First-principles data

crystal & symmetry & system & theory & result \\
\hline
NbZrCN & P4/mmm & - & DFT (PBEsol) & bulk modulus B0 285 GPa \\
Mo2WZrN4 & P-3m1 & (0001)-plane biaxial strain: +2.4%, cell clamped out of plane & DFT (PBE) & density of states within about 0.2 eV of the Fermi energy 0.427 states/eV per atom; total energy per atom referenced to zero strain 24.37 meV per atom; mean biaxial stress (tension positive) 15.04 GPa \\